Relaxed structures from a DFT study of P substituting for Ru at the Σ7 (321)[-111] symmetric tilt grain boundary in CsCl-type RuAl

They can include metastable forms and reference structures, such as a clean host or a free molecule. Learned potentials proposed many of the starting structures, and made any amorphous part.

A periodic cell (Al90PRu89), relaxed in r2SCAN with the first 24 atoms held:
180
Lattice="8.6113 -6.4441 0 6.889 6.4441 0 0 0 24.3946" pbc="T T T"
Ru 3.424 -1.049 1.202
Ru 8.591 -1.049 1.202
Ru 13.757 -1.049 1.202
Al 6.037 -1.088 1.291
Al 11.203 -1.088 1.291
Al 7.759 5.356 1.291
Al 5.936 -0.895 22.916
Al 11.103 -0.895 22.916
Al 7.659 5.549 22.916
Ru 3.324 -0.909 22.984
Ru 8.491 -0.909 22.984
Ru 13.658 -0.909 22.984
Al 4.276 -3.051 24.081
Al 9.443 -3.051 24.081
Al 5.999 3.393 24.081
Ru 6.864 -3.088 24.207
Ru 12.03 -3.088 24.207
Ru 8.586 3.356 24.207
Al 7.646 -5.486 24.324
Al 4.201 0.958 24.324
Al 9.368 0.958 24.324
Ru 1.652 1.001 24.379
Ru 6.818 1.001 24.379
Ru 11.985 1.001 24.379
Ru 8.756 -5.135 2.069
Ru 5.316 1.308 2.066
Ru 10.484 1.31 2.07
Al 2.763 1.307 2.167
Al 7.934 1.305 2.176
Al 13.1 1.306 2.18
Ru 5.105 -2.886 2.697
Ru 10.27 -2.884 2.693
Al 4.245 3.591 2.743
Ru 6.826 3.557 2.694
Al 7.692 -2.854 2.751
Al 9.414 3.591 2.75
Al 4.343 -0.553 3.621
Ru 6.915 -0.551 3.61
Al 9.508 -0.554 3.623
Ru 1.748 -0.549 3.609
Ru 12.08 -0.547 3.613
Al 14.677 -0.548 3.62
Ru 3.519 1.774 4.428
Ru 8.693 1.772 4.444
Ru 6.968 -4.667 4.452
Al 9.556 -4.678 4.464
Al 6.111 1.762 4.464
Al 11.283 1.766 4.477
Al 6.032 -2.397 5.149
Al 11.199 -2.396 5.138
Al 7.755 4.049 5.137
Ru 3.467 -2.387 5.163
Ru 8.631 -2.389 5.166
Ru 5.189 4.061 5.151
Al 2.636 -0.079 5.989
Ru 5.218 -0.093 5.992
Al 7.797 -0.093 5.994
Ru 10.383 -0.088 5.998
Al 12.968 -0.083 6
Ru 6.941 6.365 5.994
Al 7.84 -4.216 6.846
Ru 10.403 -4.215 6.814
Al 4.376 2.22 6.779
Ru 6.966 2.218 6.808
Al 9.563 2.225 6.83
Ru 12.132 2.224 6.839
Ru 12.085 -1.94 7.544
Al 6.06 4.527 7.523
Ru 8.653 4.513 7.534
Al 4.34 -1.923 7.556
Ru 6.923 -1.95 7.562
Al 9.498 -1.936 7.554
Al 6.094 0.35 8.369
Al 0.945 0.4 8.37
Ru 3.517 0.385 8.37
Ru 8.686 0.369 8.365
Al 11.259 0.356 8.385
Ru 13.853 0.386 8.381
Ru 5.251 2.681 9.134
Al 11.305 -3.756 9.206
Al 7.897 2.697 9.175
Ru 10.459 2.693 9.239
Ru 8.731 -3.754 9.282
Al 6.162 -3.748 9.255
Al 2.587 -1.474 9.855
Al 7.739 -1.511 9.888
Al 12.916 -1.495 9.854
Ru 6.94 5 9.895
Ru 5.177 -1.498 9.973
Ru 10.341 -1.515 9.96
Al 7.864 -5.552 10.743
Al 4.44 0.894 10.696
Ru 7.051 0.863 10.705
Al 9.613 0.894 10.692
Ru 1.874 0.924 10.812
Ru 12.206 0.88 10.778
Al 6.224 3.097 11.318
Al 11.27 3.071 11.806
Al 9.496 -3.344 11.943
Ru 8.71 3.125 11.951
Ru 6.915 -3.334 12.059
Al 11.251 -0.972 12.127
Al 6.082 -0.9 12.142
Ru 3.478 3.038 12.133
Al 7.766 5.51 12.142
Ru 13.8 -1.071 12.154
Ru 3.443 -1.003 12.163
Ru 8.619 -0.929 12.167
Ru 12.041 1.055 13.389
Ru 6.748 1.277 13.389
Al 7.703 -5.461 13.496
Ru 1.709 1.035 13.451
Al 9.411 1.085 13.476
P 5.47 3.265 13.527
Al 4.214 1.017 13.578
Ru 5.043 -1.285 14.298
Ru 10.225 -1.339 14.297
Al 2.429 -1.295 14.408
Al 7.589 -1.319 14.359
Al 12.727 -1.207 14.431
Ru 6.744 5.014 14.365
Ru 8.633 -3.598 14.896
Ru 10.392 2.886 14.891
Al 6.072 -3.594 14.952
Al 11.192 -3.588 15.013
Al 7.846 2.852 15.064
Ru 8.538 0.564 15.794
Al 11.124 0.563 15.831
Al 5.984 0.546 15.855
Al 0.801 0.553 15.881
Ru 3.397 0.564 15.885
Ru 13.734 0.554 15.859
Ru 6.81 -1.775 16.65
Al 4.228 -1.773 16.691
Al 9.37 -1.771 16.669
Ru 11.975 -1.771 16.696
Al 5.946 4.712 16.748
Ru 8.53 4.666 16.696
Al 7.749 -4.037 17.374
Ru 10.317 -4.047 17.405
Al 4.29 2.396 17.45
Ru 6.879 2.397 17.426
Al 9.491 2.39 17.364
Ru 12.038 2.39 17.385
Ru 8.564 -6.341 18.248
Ru 5.119 0.094 18.214
Al 7.704 0.074 18.208
Ru 10.28 0.083 18.209
Al 12.872 0.094 18.239
Al 2.533 0.086 18.259
Al 5.946 -2.218 19.049
Ru 3.381 -2.224 19.065
Ru 8.54 -2.215 19.054
Al 11.109 -2.226 19.084
Ru 5.1 4.223 19.066
Al 7.673 4.24 19.088
Ru 6.859 -4.494 19.782
Al 9.449 -4.501 19.784
Ru 3.41 1.939 19.81
Al 5.998 1.924 19.788
Ru 8.586 1.937 19.779
Al 11.169 1.926 19.766
Ru 1.671 -0.367 20.62
Al 4.267 -0.357 20.6
Ru 6.839 -0.376 20.6
Al 9.431 -0.353 20.597
Ru 12 -0.37 20.604
Al 14.592 -0.356 20.613
Ru 5.047 -2.688 21.474
Al 7.617 -2.7 21.456
Ru 10.213 -2.685 21.484
Al 4.174 3.745 21.461
Al 9.339 3.74 21.454
Ru 6.774 3.751 21.485
Al 2.619 1.503 22.121
Al 7.79 1.491 22.099
Al 12.952 1.495 22.103
Ru 8.626 -4.937 22.185
Ru 5.186 1.504 22.187
Ru 10.35 1.506 22.178

A periodic cell (Al90PRu89), relaxed in r2SCAN with the first 24 atoms held:
180
Lattice="8.6113 -6.4441 0 6.889 6.4441 0 0 0 24.3946" pbc="T T T"
Ru 3.424 -1.049 1.202
Ru 8.591 -1.049 1.202
Ru 13.757 -1.049 1.202
Al 6.037 -1.088 1.291
Al 11.203 -1.088 1.291
Al 7.759 5.356 1.291
Al 5.936 -0.895 22.916
Al 11.103 -0.895 22.916
Al 7.659 5.549 22.916
Ru 3.324 -0.909 22.984
Ru 8.491 -0.909 22.984
Ru 13.658 -0.909 22.984
Al 4.276 -3.051 24.081
Al 9.443 -3.051 24.081
Al 5.999 3.393 24.081
Ru 6.864 -3.088 24.207
Ru 12.03 -3.088 24.207
Ru 8.586 3.356 24.207
Al 7.646 -5.486 24.324
Al 4.201 0.958 24.324
Al 9.368 0.958 24.324
Ru 1.652 1.001 24.379
Ru 6.818 1.001 24.379
Ru 11.985 1.001 24.379
Ru 8.756 -5.145 2.061
Ru 5.32 1.296 2.058
Ru 10.485 1.298 2.069
Al 2.765 1.298 2.154
Al 7.938 1.296 2.17
Al 13.102 1.296 2.172
Ru 5.112 -2.9 2.682
Al 7.697 -2.866 2.733
Ru 10.277 -2.894 2.674
Ru 6.834 3.544 2.678
Al 4.252 3.58 2.724
Al 9.419 3.579 2.732
Ru 1.758 -0.564 3.595
Al 4.351 -0.571 3.606
Ru 6.924 -0.566 3.597
Al 9.518 -0.569 3.614
Ru 12.089 -0.561 3.603
Al 14.687 -0.562 3.609
Ru 6.978 -4.682 4.436
Al 9.565 -4.694 4.44
Al 6.122 1.745 4.442
Ru 3.527 1.756 4.399
Ru 8.706 1.757 4.43
Al 11.296 1.749 4.464
Ru 3.48 -2.409 5.142
Al 6.046 -2.416 5.133
Ru 8.645 -2.41 5.143
Al 11.212 -2.414 5.117
Ru 5.204 4.043 5.126
Al 7.768 4.034 5.118
Al 2.652 -0.102 5.96
Ru 5.237 -0.119 5.964
Al 7.815 -0.123 5.975
Ru 10.4 -0.108 5.983
Al 12.985 -0.103 5.982
Ru 6.959 6.348 5.971
Al 4.378 2.193 6.718
Al 7.858 -4.239 6.821
Ru 10.415 -4.239 6.779
Ru 6.992 2.188 6.769
Al 9.585 2.201 6.813
Ru 12.151 2.201 6.821
Al 4.361 -1.951 7.533
Ru 6.946 -1.985 7.544
Al 9.518 -1.966 7.527
Ru 12.101 -1.962 7.519
Al 6.088 4.519 7.485
Ru 8.676 4.491 7.51
Al 6.118 0.294 8.325
Ru 8.71 0.337 8.34
Al 0.971 0.388 8.347
Ru 3.533 0.357 8.325
Al 11.288 0.336 8.371
Ru 13.876 0.368 8.354
Ru 5.273 2.637 9.025
Al 11.314 -3.794 9.146
Al 7.936 2.667 9.129
Al 6.181 -3.791 9.242
Ru 10.479 2.656 9.223
Ru 8.751 -3.774 9.256
Al 2.635 -1.504 9.835
Al 12.964 -1.521 9.8
Ru 5.213 -1.551 9.947
Al 7.765 -1.539 9.885
Ru 10.365 -1.536 9.938
Ru 6.982 4.986 9.862
Al 4.479 0.804 10.597
Al 7.883 -5.574 10.71
Ru 7.061 0.824 10.654
Al 9.631 0.855 10.686
Ru 12.224 0.838 10.777
Ru 1.898 0.901 10.831
Al 6.228 3.053 11.147
Al 11.278 3.058 11.785
Al 9.486 -3.395 11.868
Ru 8.719 3.089 11.866
Ru 6.918 -3.345 12.024
Al 11.288 -1.057 12.126
Ru 13.797 -1.071 12.136
Al 6.103 -0.918 12.121
Al 7.782 5.449 12.132
Ru 3.454 -0.975 12.162
Ru 8.679 -0.973 12.185
Ru 6.754 1.273 13.33
P 5.827 3.484 13.325
Ru 1.672 1.019 13.424
Ru 12.02 1.026 13.384
Al 7.673 -5.441 13.479
Al 9.38 1.121 13.477
Al 4.2 1.05 13.589
Ru 5.042 -1.293 14.285
Ru 10.176 -1.273 14.309
Al 2.466 -1.262 14.432
Al 7.558 -1.277 14.367
Al 12.751 -1.25 14.435
Ru 6.835 5.158 14.419
Al 6.06 -3.591 14.937
Ru 8.633 -3.556 14.872
Ru 10.377 2.898 14.902
Al 11.146 -3.573 15.064
Al 7.809 2.865 15.096
Ru 5.102 2.838 15.233
Ru 8.555 0.582 15.82
Al 11.141 0.573 15.849
Al 5.997 0.529 15.859
Al 0.836 0.626 15.923
Ru 3.408 0.584 15.906
Ru 13.737 0.583 15.854
Ru 6.808 -1.765 16.656
Al 9.374 -1.753 16.694
Ru 11.973 -1.759 16.703
Al 4.223 -1.748 16.696
Ru 8.537 4.697 16.713
Al 5.942 4.731 16.784
Al 7.73 -4.019 17.379
Al 9.472 2.413 17.38
Ru 12.026 2.409 17.39
Ru 10.282 -4.022 17.453
Ru 6.862 2.398 17.455
Al 4.234 2.403 17.572
Ru 5.119 0.087 18.246
Al 7.697 0.089 18.221
Ru 10.271 0.104 18.225
Al 12.858 0.106 18.235
Ru 8.553 -6.323 18.261
Al 2.531 0.102 18.264
Ru 3.375 -2.213 19.076
Al 5.944 -2.212 19.06
Ru 8.534 -2.204 19.068
Al 11.109 -2.201 19.09
Al 7.666 4.243 19.089
Ru 5.096 4.25 19.118
Ru 6.848 -4.485 19.788
Al 9.431 -4.496 19.81
Al 5.99 1.934 19.806
Al 11.166 1.94 19.772
Ru 8.578 1.951 19.792
Ru 3.39 1.945 19.851
Ru 1.668 -0.365 20.624
Al 4.263 -0.352 20.615
Ru 6.837 -0.367 20.611
Ru 11.996 -0.357 20.612
Al 9.426 -0.345 20.608
Al 14.595 -0.335 20.627
Ru 5.045 -2.685 21.48
Al 7.612 -2.697 21.462
Ru 10.206 -2.677 21.491
Al 4.162 3.746 21.486
Al 9.335 3.745 21.466
Ru 6.767 3.757 21.491
Al 2.61 1.505 22.14
Al 7.79 1.498 22.109
Al 12.952 1.502 22.111
Ru 8.62 -4.93 22.195
Ru 5.185 1.506 22.197
Ru 10.352 1.511 22.185

A periodic cell (Al90PRu89), relaxed in r2SCAN with the first 24 atoms held:
180
Lattice="8.6113 -6.4441 0 6.889 6.4441 0 0 0 24.3946" pbc="T T T"
Ru 3.424 -1.049 1.202
Ru 8.591 -1.049 1.202
Ru 13.757 -1.049 1.202
Al 6.037 -1.088 1.291
Al 11.203 -1.088 1.291
Al 7.759 5.356 1.291
Al 5.936 -0.895 22.916
Al 11.103 -0.895 22.916
Al 7.659 5.549 22.916
Ru 3.324 -0.909 22.984
Ru 8.491 -0.909 22.984
Ru 13.658 -0.909 22.984
Al 4.276 -3.051 24.081
Al 9.443 -3.051 24.081
Al 5.999 3.393 24.081
Ru 6.864 -3.088 24.207
Ru 12.03 -3.088 24.207
Ru 8.586 3.356 24.207
Al 7.646 -5.486 24.324
Al 4.201 0.958 24.324
Al 9.368 0.958 24.324
Ru 1.652 1.001 24.379
Ru 6.818 1.001 24.379
Ru 11.985 1.001 24.379
Ru 8.755 -5.147 2.077
Ru 5.311 1.294 2.078
Ru 10.48 1.297 2.079
Al 2.76 1.291 2.186
Al 7.927 1.287 2.188
Al 13.095 1.294 2.185
Ru 5.106 -2.897 2.705
Ru 10.273 -2.898 2.703
Ru 6.827 3.545 2.697
Al 7.693 -2.863 2.758
Al 4.247 3.579 2.753
Al 9.414 3.579 2.754
Ru 1.743 -0.569 3.62
Al 4.338 -0.573 3.633
Ru 6.91 -0.571 3.626
Al 9.503 -0.572 3.631
Ru 12.076 -0.568 3.62
Al 14.671 -0.571 3.63
Ru 6.967 -4.688 4.457
Al 9.557 -4.7 4.482
Al 6.113 1.742 4.481
Al 11.281 1.743 4.486
Ru 3.524 1.753 4.456
Ru 8.69 1.754 4.46
Ru 3.463 -2.414 5.177
Al 6.033 -2.419 5.177
Ru 8.63 -2.41 5.182
Al 11.194 -2.421 5.156
Ru 5.184 4.031 5.172
Al 7.75 4.025 5.155
Al 2.624 -0.115 6.003
Ru 5.211 -0.114 6.013
Al 7.79 -0.119 6.012
Ru 10.374 -0.115 6.011
Al 12.957 -0.113 6.001
Ru 6.929 6.332 6.006
Ru 10.405 -4.252 6.843
Al 7.832 -4.242 6.846
Al 4.391 2.196 6.848
Ru 6.964 2.19 6.841
Al 9.556 2.19 6.852
Ru 12.128 2.19 6.851
Al 4.334 -1.968 7.567
Ru 6.929 -1.969 7.603
Al 9.506 -1.961 7.585
Ru 12.089 -1.973 7.559
Al 6.055 4.485 7.56
Ru 8.642 4.469 7.566
Al 0.907 0.323 8.381
Ru 3.504 0.338 8.382
Al 6.085 0.329 8.395
Ru 8.664 0.333 8.397
Al 11.237 0.318 8.39
Ru 13.829 0.346 8.38
Al 11.335 -3.775 9.232
Al 7.886 2.664 9.249
Al 6.155 -3.783 9.26
Ru 8.719 -3.798 9.261
Ru 10.443 2.642 9.268
Ru 5.299 2.65 9.253
Al 2.565 -1.532 9.888
Al 12.907 -1.529 9.877
Ru 5.182 -1.532 9.969
Al 7.785 -1.53 9.975
Ru 10.368 -1.542 10
Ru 6.891 4.908 9.967
Al 7.843 -5.614 10.703
Al 4.425 0.849 10.695
Al 9.57 0.809 10.719
Ru 1.858 0.864 10.747
Ru 7.037 0.856 10.783
Ru 12.169 0.855 10.787
Al 9.525 -3.412 11.763
Al 6.1 3.047 11.848
Al 11.232 3.062 11.771
Ru 3.52 3.049 11.888
Ru 6.92 -3.408 11.95
Ru 8.653 3.121 11.974
Al 6.121 -0.989 12.125
Al 7.786 5.505 12.125
Ru 3.484 -1.004 12.176
Al 11.23 -0.982 12.225
Ru 13.733 -1.036 12.184
Ru 8.741 -1.044 12.384
Ru 1.765 1.091 13.363
Ru 6.899 1.058 13.4
Ru 12.146 1.137 13.37
Al 9.472 1.171 13.404
Al 7.81 -5.358 13.486
Al 4.311 1.109 13.458
Ru 4.948 -1.28 14.277
Ru 6.78 5.167 14.292
Al 2.379 -1.284 14.376
Al 7.38 -1.265 14.395
Al 12.801 -1.215 14.417
P 9.884 -1.29 14.485
Ru 8.719 -3.376 14.838
Ru 5.192 2.946 14.861
Ru 10.409 2.883 14.88
Al 11.276 -3.619 14.966
Al 6.081 -3.547 15.009
Al 7.799 2.853 14.966
Ru 8.671 0.479 15.746
Al 0.846 0.603 15.81
Ru 3.429 0.562 15.815
Al 5.992 0.606 15.823
Ru 13.774 0.616 15.81
Al 11.221 0.658 15.859
Ru 11.942 -1.727 16.623
Al 4.215 -1.749 16.7
Ru 6.806 -1.735 16.676
Al 5.949 4.706 16.67
Ru 8.54 4.687 16.654
Al 9.329 -1.771 16.854
Al 4.301 2.426 17.34
Al 9.466 2.407 17.346
Al 7.752 -4.01 17.378
Ru 10.317 -4.015 17.357
Ru 6.873 2.404 17.362
Ru 12.043 2.43 17.412
Ru 8.569 -6.328 18.193
Al 2.539 0.11 18.204
Ru 5.122 0.118 18.207
Al 7.713 0.118 18.207
Ru 10.299 0.11 18.196
Al 12.88 0.117 18.213
Ru 5.082 4.245 19.021
Al 7.654 4.243 19.04
Ru 3.362 -2.205 19.055
Al 5.931 -2.193 19.07
Ru 8.519 -2.209 19.119
Al 11.105 -2.201 19.061
Ru 6.862 -4.483 19.782
Al 9.455 -4.509 19.76
Al 11.171 1.942 19.775
Ru 3.412 1.957 19.768
Al 6.001 1.954 19.757
Ru 8.581 1.962 19.765
Ru 1.669 -0.363 20.593
Ru 6.836 -0.355 20.599
Ru 12.006 -0.364 20.6
Al 4.26 -0.34 20.592
Al 9.437 -0.329 20.598
Al 14.593 -0.348 20.581
Al 4.173 3.752 21.437
Ru 5.04 -2.679 21.476
Al 7.601 -2.703 21.489
Ru 10.209 -2.682 21.475
Ru 6.762 3.769 21.459
Al 9.332 3.75 21.453
Al 2.626 1.502 22.097
Al 7.788 1.507 22.097
Al 12.953 1.496 22.101
Ru 8.634 -4.942 22.179
Ru 5.186 1.511 22.177
Ru 10.351 1.514 22.183

A slab (Al90PRu89, net moment 7.3 μB), relaxed in r2SCAN with the first 24 atoms held:
180
Lattice="8.6113 -6.4441 0 6.889 6.4441 0 0 0 36.19" pbc="T T F"
Al 6.046 -1.102 15.931
Al 11.212 -1.102 15.931
Al 7.768 5.342 15.931
Ru 3.434 -1.059 16.024
Ru 8.601 -1.059 16.024
Ru 13.768 -1.059 16.024
Ru 1.659 0.991 17.229
Ru 6.826 0.991 17.229
Ru 11.992 0.991 17.229
Al 7.652 -5.491 17.29
Al 4.207 0.953 17.29
Al 9.374 0.953 17.29
Ru 6.867 -3.093 17.421
Ru 12.033 -3.093 17.421
Ru 8.589 3.351 17.421
Al 4.282 -3.061 17.555
Al 9.449 -3.061 17.555
Al 6.005 3.383 17.555
Ru 3.332 -0.911 18.633
Ru 8.499 -0.911 18.633
Ru 13.665 -0.911 18.633
Al 5.945 -0.894 18.704
Al 11.111 -0.894 18.704
Al 7.667 5.55 18.704
Al 7.631 -5.664 6.506
Al 4.186 0.78 6.506
Al 9.353 0.78 6.506
Ru 1.624 0.766 6.578
Ru 6.791 0.766 6.578
Ru 11.958 0.766 6.578
Ru 5.246 -1.436 7.225
Ru 10.412 -1.436 7.225
Ru 6.968 5.008 7.225
Al 2.677 -1.515 7.281
Al 7.843 -1.515 7.281
Al 13.01 -1.515 7.281
Ru 8.778 -3.811 7.876
Ru 5.334 2.633 7.876
Ru 10.501 2.633 7.876
Al 6.173 -3.742 7.994
Al 11.34 -3.742 7.994
Al 7.895 2.702 7.994
Ru 3.469 0.364 8.843
Ru 8.635 0.364 8.844
Ru 13.802 0.364 8.844
Al 0.883 0.328 8.906
Al 6.05 0.328 8.906
Al 11.217 0.328 8.906
Ru 6.952 -1.953 9.628
Ru 12.119 -1.953 9.628
Al 4.36 -1.944 9.615
Al 9.527 -1.944 9.615
Al 6.082 4.5 9.615
Ru 8.674 4.491 9.628
Al 7.852 -4.229 10.344
Al 4.407 2.215 10.344
Al 9.574 2.215 10.344
Ru 10.421 -4.229 10.375
Ru 6.976 2.215 10.375
Ru 12.143 2.215 10.375
Al 2.619 -0.107 11.22
Ru 5.199 -0.102 11.215
Al 7.785 -0.107 11.221
Ru 10.366 -0.102 11.215
Al 12.952 -0.107 11.221
Ru 6.921 6.342 11.215
Ru 3.467 -2.402 12.016
Al 6.038 -2.4 12.049
Ru 8.633 -2.402 12.016
Al 11.204 -2.4 12.049
Ru 5.189 4.042 12.016
Al 7.76 4.044 12.049
Al 9.552 -4.683 12.733
Al 6.108 1.761 12.733
Al 11.275 1.761 12.733
Ru 6.962 -4.68 12.75
Ru 3.517 1.764 12.75
Ru 8.684 1.764 12.75
Ru 1.738 -0.559 13.602
Al 4.333 -0.572 13.589
Ru 6.904 -0.559 13.602
Al 9.499 -0.572 13.589
Ru 12.071 -0.559 13.602
Al 14.666 -0.572 13.589
Al 7.701 -2.863 14.445
Al 4.257 3.581 14.444
Al 9.424 3.581 14.445
Ru 5.109 -2.898 14.515
Ru 10.275 -2.897 14.514
Ru 6.831 3.547 14.515
Al 2.777 1.297 15.032
Al 7.944 1.296 15.032
Al 13.111 1.296 15.032
Ru 8.771 -5.151 15.141
Ru 5.325 1.293 15.141
Ru 10.492 1.293 15.141
Ru 8.64 -4.948 19.434
Ru 5.195 1.494 19.434
Ru 10.36 1.496 19.434
Al 2.628 1.492 19.51
Al 7.794 1.492 19.509
Al 12.96 1.492 19.508
Ru 5.065 -2.688 20.149
Ru 10.233 -2.69 20.146
Ru 6.79 3.754 20.147
Al 7.636 -2.706 20.168
Al 4.192 3.736 20.166
Al 9.36 3.739 20.176
Ru 1.688 -0.377 21.026
Al 4.28 -0.361 21.032
Ru 6.854 -0.379 21.029
Al 9.449 -0.358 21.029
Ru 12.022 -0.377 21.028
Al 14.618 -0.359 21.029
Ru 6.866 -4.509 21.83
Al 9.454 -4.521 21.847
Ru 3.423 1.934 21.834
Al 6.009 1.923 21.844
Ru 8.588 1.933 21.833
Al 11.173 1.927 21.841
Ru 3.394 -2.215 22.582
Al 5.964 -2.223 22.572
Ru 8.558 -2.216 22.572
Al 11.127 -2.226 22.563
Ru 5.114 4.227 22.567
Al 7.689 4.221 22.572
Ru 8.586 -6.361 23.429
Al 2.556 0.081 23.42
Ru 5.138 0.084 23.435
Al 7.725 0.084 23.419
Ru 10.306 0.087 23.43
Al 12.895 0.087 23.419
Al 7.73 -4.056 24.21
Ru 10.315 -4.061 24.231
Al 4.293 2.391 24.217
Ru 6.87 2.379 24.22
Al 9.454 2.394 24.215
Ru 12.031 2.383 24.22
Al 4.242 -1.767 24.98
Ru 6.825 -1.765 24.971
Al 9.408 -1.76 24.969
Ru 11.986 -1.771 24.952
Al 5.963 4.675 24.959
Ru 8.544 4.677 24.976
Ru 3.435 0.549 25.815
Al 6.029 0.55 25.849
Ru 13.774 0.539 25.822
Al 0.869 0.55 25.849
Ru 8.601 0.551 25.813
Al 11.203 0.552 25.841
Al 6.018 -3.605 26.61
Ru 8.609 -3.601 26.582
Al 11.194 -3.608 26.645
Ru 5.171 2.846 26.604
Al 7.748 2.836 26.622
Ru 10.333 2.826 26.603
Al 12.821 -1.343 27.223
Al 2.511 -1.323 27.278
Al 7.685 -1.327 27.282
Ru 5.098 -1.297 27.364
Ru 10.276 -1.286 27.352
Ru 6.79 5.154 27.379
Al 7.797 -5.37 28.167
Al 4.335 1.055 28.207
Al 9.518 1.053 28.213
Ru 6.959 0.947 28.319
Ru 12.157 0.916 28.337
Ru 1.76 0.965 28.338
Al 4.369 -3.211 28.933
Al 9.535 -3.179 28.935
Al 6.096 3.21 28.927
Ru 6.924 -3.082 28.986
Ru 12.144 -2.991 29.017
Ru 8.636 3.391 29.006
Ru 3.256 -0.922 29.613
Ru 8.42 -0.899 29.617
P 13.479 -0.91 29.579
Al 5.806 -0.888 29.702
Al 10.921 -0.86 29.683
Al 7.543 5.572 29.695
